When monoclinic WYO4 [P21/m] is calculated with r²SCAN+U, the net spin moment is 0.0 μB/atom.
We ran r²SCAN on orthorhombic WZn3LuN5 [Ima2] and found that its net spin moment is 0.0 μB/atom.
When the (11-20) surface plane of rhombohedral Co4Fe3 [R-3] is calculated with r²SCAN, the vacuum work function is 4.5 eV.
We ran r²SCANh on monoclinic Tc12TiLi8N24 [P2] and found that its volumetric mass density is 6.32 g/cm^3 and its ΔE vs. competing phases is 38 meV/atom.
We ran r²SCAN, with a whole hole on orthorhombic NbRuSrBaO6 [Fddd] (element: O, hole: whole) and found that its absorption cross-section at the first O K-edge peak with a full core hole is 0.781 Mb.
When cubic calcium hexafluorotitanate [Fm-3m] is calculated with HSE, the theoretical minimum vertical gap between the valence and conduction bands is 7.07 eV.
We ran r²SCAN on filled skutterudite Fe4CaAs12 and found that its volume is 17 Å3/atom.
When W2O5 [Cm] is calculated with r²SCAN+U, the maximum local magnetic moment is 1.22 μ_B, the saturation magnetic polarisation J_s is 0.00 T and the lowest energy among non-FM spin configurations, referenced to FM is -27 meV per magnetic atom.